VHf4TaC6 (space group P1, No. 1), neutral hafnium vacancy defect (site 4 of 4), 36-atom cell, chemical potentials of the pure elements
functional: r²SCAN+rVV10
formation energy: 7.9 eV